amorphous In-Ga-Zn-O (In:Ga:Zn = 4:1:1), Ga atom (neighbours O at 1.82, 1.83, 1.85 and 1.88 Å; nearest metal In at 3.04 Å), defect-free quenched configuration #7 | r2SCAN ΔSCF (remark: not checked against measurements; a learned potential made the glass) | core-level Ga 2p binding-energy shift (relative to its element's mean in the defect-free film) -0.36 eV
the reaction TiCpCl3* → Ti(cyclo[CCHCHCHCH])Cl3* + H* on Al-terminated γ-TiAl(110) precovered with 3.7 CH3CH(CH2)CH3 per nm², 1.37 nm² cell | r2SCAN+rVV10//rev-vdW-DF2 (remark: the same calculation in rev-vdW-DF2 missed its lab check on clean surfaces' barriers; the surface itself rearranges; the energy of spin polarization is rev-vdW-DF2's; the layer rearranges into a higher form than its reference, and a lower one may exist; may include a further rebuilding of the surface; the slab's lower magnetic state isn't used) | activation barrier from the adsorbed reactant 1.87 eV | energy of the transition state relative to the gas-phase reactant 1.33 eV
tetragonal (P42/nmc) ZrO2 with Sc on 12.5% of the cation sites and compensating vacancies on 3.12% of the O sites, clamped to the polar phase's (111) plane at +2% biaxial strain, in its own lowest orientation, one quasi-random Zr28Sc4O62 cell | DFT-LDA (remark: not checked against measurements; the tetragonal cell is distorted, and is tetragonal only on average) | mean optical permittivity 5.41
tetragonal intermetallic TiAl3 [I4/mmm], Br at an interstitial site, Br_Al plus the kicked-out Al atom, p_Br2 = 1 bar, competing compounds not considered | RPBE on rescaled r2SCAN geometries (remark: not checked against measurements) | log10 of the solubility in Br atoms per host atom (100 °C) -68.1 | log10 of the solubility in Br atoms per host atom (400 °C) -39.6 | log10 of the solubility in Br atoms per host atom (800 °C) -26.3
tetragonal platinum silicide Pt2Si [I4/mmm], freestanding (112) thin film (t = 0.61 nm), 3-layer slab at 300 K, current in the [11-1] direction | r²SCAN (remark: not checked against measurements) | ballistic conductance per width 5.53 G₀/nm | ballistic conductance per cross-sectional area 0.701 ×10¹⁵ S/m² | ratio to the bulk's ballistic conductance per area 0.871 | ratio to the bulk's conductivity (at the same constant relaxation time) 0.831
dissociation of adsorbed Hf(NH3)Br2 into adsorbed Hf(NH2)Br2 and H on the Hf/N-terminated HfN(100) surface | harmonic transition-state theory on RPBE//rev-vdW-DF2 (remark: the barrier may be too low, as DFT didn't follow the whole path) | log10 of the forward rate constant in s⁻¹ (200 °C) 6.6 | log10 of the forward rate constant in s⁻¹ (300 °C) 7.6 | log10 of the forward rate constant in s⁻¹ (400 °C) 8.3 | log10 of the backward rate constant in s⁻¹ (300 °C, per site at unit coverages) -1.0
α-cristobalite SiO2(101) surface with 4.9 single silanol groups per nm², band of the Si-O stretch of OH bonded to Si (mixed with the bend of OH bonded to Si; motion of the slab's own bonds; one mode per cell) at the reacting site after the step O-HfCl3* + H → O-HfCl2* + HCl (earlier: HfCl4 binds at O-H and loses Cl as HCl), 1.6 nm² supercell | r2SCAN+rVV10 (remark: not checked against measurements; the product may have lower forms; less sure, as it couples to atoms that were held) | infrared intensity (per cell, field normal to the surface) 45 km/mol
In-site-doped In2O3 (Ia-3) with [Hf]/([Hf] + [In]) = 1.56% (4.8×10²⁰ cm⁻³), uncharged dopants in a regular array, each next to 6 oxygen atoms, r2SCAN lattice as before doping, point symmetry 2 at the dopant, SOC ignored | r²SCAN (remark: the same calculation in HSE06 missed its lab check; another form is close in energy, and other methods may prefer it) | computed change in the band gap on doping (between the host-like band edges) 0.036 eV